formula  symmetry  case  method  remark  result
gas-phase reaction Ta(OH)₂Cl₃ + H₂O → Ta(OH)₃Cl₂ + HCl  -  -  ωB97X-D3(BJ)  -  length of the newly formed Ta–O bond in the first product 1.85 Å; Mayer bond order of the first product's new tantalum–oxygen bond 1.20; Ta Hirshfeld charge (first product) 0.80 e; d(H–Cl) of the new bond in the second product 1.28 Å; Mayer's bond order for the new hydrogen-chlorine bond in the second-listed product 0.99
V_O–H complex, with one H inside the vacancy, in a-InGaSnZnO (In:Ga:Sn:Zn = 2:1:1:2)  -  mean over sites  HISS + transition-state theory with r2SCAN prefactors  a learned potential made the glass; not checked against measurements  log10 k_hop(100 °C) in s⁻¹, minimum-E_a H migration between metal cations, defect charge +1 -8.0; log10 k_hop(250 °C) in s⁻¹, minimum-E_a H migration between metal cations, defect charge +1 -1.8; log10 k_hop(400 °C) in s⁻¹, minimum-E_a H migration between metal cations, defect charge +1 1.7
c-BN  -  B vacancy adjacent to H in an interstitial position, charge -1, spin 1/2, about Cs symmetry, nucleus: N with 3 B at 1.48 to 1.50 Å, 2.77 Å from the atom with the most spin, mean of 2 alike  r2SCAN on HSE06 geometries  in a test radical the isotropic part was over 25% off the all-electron value  ¹⁴N Fermi contact hyperfine constant 10.9 MHz; nitrogen-14 anisotropic hyperfine parameter (A∥ − a)/2 5.24 MHz
reaction TiF4(g) + 7/2 SiCl4(g) + 15/2 H2(g) → TiSi2(s) + SiHF3(g) + 1/2 SiF2(g) + 14 HCl(g)  -  -  ωB97M-V with measured sublimation enthalpies and rev-vdW-DF2's formation energy of the solid  this method missed its lab check  heat of reaction at 298 K (ΔH) 9.45 eV
NbAl₃  I4/mmm  Cl bound to the Al vacancy, the lowest of the inequivalent Al sites, Cl next to 4 Nb and 8 Al, including the vacancy's formation, Cl taken from HCl with release of H2, removed Al referred to the pure element  DFT (r2SCAN)  not checked against measurements  heat of solution without zero-point correction 4.04 eV; dissolution energy including zero-point vibrational energy 4.02 eV
ordered Ga₀.₁₂₅Al₀.₈₇₅N  Cm  C-for-N substitution, an ordered alloy, on the 2a site with 3 Al + 1 Ga neighbours at a mean 1.91 Å  DD-RSH-CAM  a further charge may be stable; this method missed its lab check  highest stable charge state 5 e; minimum stable charge q_min -1 e
Mg in place of Ru at the RuAl(110) / TiN(111) (Ti-terminated) coincidence interface  -  one solute atom per 1.64 nm², matched at 13:21 surface cells, rotated by 11.3°, TiN strained by 1.7% and -1.2%  DFT-PBEsol  not checked against measurements; an idealized interface, with no sites tried inside the TiN  energy of the solute at its most stable segregation site minus that on a substitutional site in bulk RuAl -0.12 eV
uncovered (111) face of iridium  -  band of the C-H stretch of CH3 bonded to N (the 3rd highest in wavenumber of 3 such; one mode per cell) at the reacting site before the step NMe2* + H* → HNMe2 (earlier: HNMe2 dissociates at a bond to H), 1.0 nm² cell  DFT-PBEsol  such values missed their lab check in r2SCAN+rVV10  harmonic frequency 2684 cm⁻¹
gas-phase abstraction WH2Cp2 + Br → WHCp2 + HBr  -  -  transition-state theory with Eckart tunneling on PW6B95-D3(BJ)//ωB97X-D3(BJ)  not checked against measurements; in ωB97M-V at 300 °C it's limited by collisions, so only an upper bound; overstated, as the saddle lies below the reactants; strong spin-orbit coupling is left out  base-10 logarithm of the limiting high-pressure rate constant k_∞ in cm³ molecule⁻¹ s⁻¹ at 100 °C -9.6; base-10 logarithm of the limiting high-pressure rate constant k_∞ in cm³ molecule⁻¹ s⁻¹ at 200 °C -9.5; base-10 logarithm of the limiting high-pressure rate constant k_∞ in cm³ molecule⁻¹ s⁻¹ at 300 °C -9.5; base-10 logarithm of the limiting high-pressure rate constant k_∞ in cm³ molecule⁻¹ s⁻¹ at 400 °C -9.4
clean AlN(101̄0) surface  -  ordered monolayer of the thiol C6H5F9S (R-SH → RS* + H*, R = 1H,1H,2H,2H-perfluorohexyl, H* on a surface anion), 2.59 molecules per nm², 2 per cell  optB88-vdW on rev-vdW-DF2 geometries  this kind of calculation missed its lab check; such changes were mostly too negative  work function shift ΔΦ on coating (vacuum-level step, excluding band bending) 0.12 eV
outward diffusion of O at the Al/Ru-terminated RuAl(110) surface  -  1.3 O atoms/nm², from its most stable site up to 2.15 Å deep to that on the surface  BEEF-vdW on rescaled rev-vdW-DF2 geometries  not checked against measurements  overall ΔE‡ (no ZPE correction) 0.00 eV
gallium-doped Si₃Ge (P-4m2) containing 2.5×10²⁰ cm⁻³ of substitutional Ga_Si (0.694% of that sublattice)  -  ordered alloy, periodic array of neutral dopants, site beside 2 Si and 2 Ge, at the undoped r2SCAN lattice, site symmetry mm2, no spin-orbit coupling  LAK on r2SCAN geometries  not checked against measurements; another form is close in energy, and other methods may prefer it  number of valence-band holes per acceptor 1
bare h-La₂O₃(0001)  -  Cl atom (bonded to Hf, and to 2 La of the surface) of intact adsorbed HfCl4, coverage 0.83 per nm²  HSE06 ΔSCF on r2SCAN+rVV10 geometries  not checked against measurements; a little less sure, as it converged slowly  Cl 2p3/2 XPS chemical shift referenced to the Cl atom bonded to Hf in the free HfCl₄ molecule -2.73 eV
gas-phase oxidative addition of HI to CoCl₂ to form CoHCl₂I  -  -  ωB97X-D3(BJ)  spin-contaminated; a species has a lower, rearranged form  charge on the cobalt centre in the product by Hirshfeld partitioning 0.21 e
anatase (TiO₂)  -  Mg-for-Ti substitution adjacent to H in an interstitial position, charge 0, spin 1/2, about Cs symmetry, nucleus: O with 3 Ti at 1.93 to 1.99 Å, 2.71 Å from the atom with the most spin, mean of 2 alike  r2SCAN on HSE06 geometries  this charge is never the stable one  ¹⁷O C_Q -1.02 MHz; Voronoi spin population of the atom 0.046 electrons
diamond(100)-(2×1), with one H on each dimer atom, after replacing 15.8 H per nm² by F  -  1.01 nm² cell  HSE06//r2SCAN+rVV10  r2SCAN+rVV10 missed its lab check on level shifts  valence band maximum of the slab's upper half relative to vacuum -9.03 eV
TiN  Fm3̄m  Rh-for-Ti substitution, rich limits set by the pure elements or spontaneous vacancies, ignoring other compounds  PBEsol on r2SCAN geometries  not checked against measurements  solution energy of Rh under Ti-rich conditions, relative to bulk Rh 4.99 eV; solution energy of Rh under N-rich conditions, relative to bulk Rh 2.45 eV
β-Si₃N₄  P6₃/m  Al-for-Si substitution adjacent to a Si antisite on the N site, on the N site with 3 Si neighbours at a mean 1.73 Å, net spin 1 μB at charge +3 and 0 μB at charge +2, in a metastable form at charge +3  DD-r2SCAN  it has rearranged away from the named sites; one charge is never the lowest (negative U)  transition level ε(+2/+3) measured from the VBM 0.55 eV; transition level ε(+2/+3) measured down from the CBM 6.40 eV
reaction Rh(MeCp)(chd)* → Rh(MeCp)* + chd* on Rh(111) precovered with 10.2 H per nm²  -  1.57 nm² cell, chd: 1,3-cyclohexadiene  harmonic transition-state theory on r2SCAN+rVV10//rev-vdW-DF2  the same calculation in rev-vdW-DF2 missed its lab check on clean surfaces' barriers; the saddle is mainly another motion than the bond's breaking; the slab's lower magnetic state isn't used; may be too fast, as any rise to the separated fragments isn't counted  log10 of the rate constant of the forward reaction in s⁻¹ at 200 °C -3.0; log10 of the rate constant of the forward reaction in s⁻¹ at 300 °C -0.3; log10 of the rate constant of the forward reaction in s⁻¹ at 400 °C 1.6
germanium in place of an tantalum atom in amorphous TaB₂  -  mean over sites  DFT (r2SCAN)  not checked against measurements; a learned potential made the glass  substitution energy relative to bulk Ge and bulk Ta 3.94 eV
gaseous MgCl(NiPr2)  -  name: chloro(diisopropylamido)magnesium  G0W0@ωB97X-D3(BJ)//ωB97X-D3(BJ)  not checked against measurements  binding energy of occupied level 8, counted from the highest, with levels of like energy grouped 12.9 eV; binding energy of occupied level 9, counted from the highest, with levels of like energy grouped 14.0 eV; binding energy of occupied level 10, counted from the highest, with levels of like energy grouped 14.5 eV; binding energy of occupied level 11, counted from the highest, with levels of like energy grouped 15.0 eV; binding energy of occupied level 12, counted from the highest, with levels of like energy grouped 15.7 eV; binding energy of occupied level 13, counted from the highest, with levels of like energy grouped 16.5 eV
third transition state in the aqueous cleavage of the Si-Ge bond of Si(GeH₃)₂(OH)-GeH₃ (a cluster model of SiGe) by HF with H₃O⁺  -  3 further explicit waters, etchant at 1 mol/L, its parts already together, associative path; at this point: 2 H transfers  ωB97M-V/SMD//B3LYP-D4  -  charge of the central Si in Knizia's intrinsic atomic orbital scheme 1.12 e; q_IAO(leaving Ge) -0.18 e
chromium adatom on aluminum (110)  -  -  transition-state theory on r2SCAN+rVV10  this method missed its lab check on barriers; the adatom is metastable, as it's lower once it enters or rearranges the surface; the prefactor is assumed, and may be tenfold off  atomic exchange rate per path, adatom with surface atom, at 25 °C 2.3e+07 s⁻¹; atomic exchange rate per path, adatom with surface atom, at 100 °C 2.5e+08 s⁻¹; atomic exchange rate per path, adatom with surface atom, at 250 °C 3.8e+09 s⁻¹; atomic exchange rate per path, adatom with surface atom, at 400 °C 1.7e+10 s⁻¹
ferroelectric orthorhombic HfO₂  -  Ta-for-Hf substitution adjacent to an Y-for-Hf substitution, charge +1, spin 1/2, about C1 symmetry  r2SCAN on HSE06 geometries  the electron may be partly the host's own  total spin-up minus spin-down population of the Hf atoms -0.04 electrons; total spin-up minus spin-down population of the O atoms 1.04 electrons; total spin-up minus spin-down population of the Ta atoms 0.00 electrons; total spin-up minus spin-down population of the Y atoms 0.00 electrons
SnSSe-on-SnSe₂ bilayer, AbC AbC stacked, with the SnSSe layer ordered Se-Sn-S upward  -  sites lettered from the bottom, anions in capitals, strained to a common lattice  optB86b-vdW  not checked against measurements  computed bandgap 0.6 eV
manganese adatom on hafnium (0001)  -  -  transition-state theory on RPBE with PBEsol's prefactor  the same calculation in r2SCAN+rVV10 missed its lab check on barriers; the adatom is metastable, as it's lower once it enters or rearranges the surface; the slab's magnetism may be an artefact  per-path rate constant for hopping in the lowest-barrier direction at 25 °C 7.9e+10 s⁻¹
rock salt AlN with In on 16.7% of the cation sites and Gd on 16.7% of the cation sites  -  stress-free, one quasi-random Al32In8Gd8N48 cell  DFT (r2SCAN)  not checked against measurements  a-axis lattice parameter 4.405 Å
H-terminated Si(001)-(2×1) under −3.0% biaxial strain  -  neutral In atom on Si's site, 2.22 nm² cell  r2SCAN+rVV10  its k-points omit Γ, so the gap may be too wide  highest occupied level of the slab (with In in the third atomic layer (between the dimer rows), relative to vacuum) -4.84 eV; lowest unoccupied level of the slab (with In in the third atomic layer (between the dimer rows), relative to vacuum) -4.62 eV; highest occupied level of the slab (with In in the third atomic layer (under a dimer row), relative to vacuum) -4.90 eV; lowest unoccupied level of the slab (with In in the third atomic layer (under a dimer row), relative to vacuum) -4.68 eV
chlorine substituting for oxygen in amorphous indium zinc oxide with In:Zn = 1:3  -  mean over sites  HISS + transition-state theory with r2SCAN prefactors  a learned potential made the glass; not checked against measurements; a lower hop is often missed; one hop doesn't show how mobile it is  log₁₀(k/s⁻¹) for the lowest-barrier Cl hop to another site, q = +1, 100 °C -14.6; log₁₀(k/s⁻¹) for the lowest-barrier Cl hop to another site, q = +1, 250 °C -6.7; log₁₀(k/s⁻¹) for the lowest-barrier Cl hop to another site, q = +1, 400 °C -2.3
distorted form of the adsorbate-free c-TaN(100) surface  -  O atom (bonded to C and Si, and to Ta of the surface) of intact adsorbed SiMe3(OMe), coverage 0.65 per nm²  RPBE ΔSCF on r2SCAN+rVV10 geometries  its lab check passed, but had no case like this; the thin slab distorts; the surface is metastable, as it has a lower form; the slab is probably too thin, so it may be 0.4 eV off; at best metastable, as a reacted form is lower; the hole is probably overscreened in this small cell  BE(O 1s) relative to the Fermi edge with single-line experimental calibration 534.02 eV
nitrogen at a Σ7 (321)[1̄11] symmetrical tilt grain boundary in body-centered cubic tungsten  -  1.06 solute atoms per nm²  DFT (r2SCAN)  this method missed its lab check  most negative segregation energy among the sites, from the most stable site in bulk W (negative = attractive) -2.30 eV
ZnTe:As (F-43m, N_As = 2.8×10²⁰ cm⁻³, 1.56% of Te sites)  -  periodic array of neutral dopants, at the undoped r2SCAN+rVV10 lattice, no spin-orbit coupling  DFT (r2SCAN)  not checked against measurements  number of valence-band holes per acceptor 1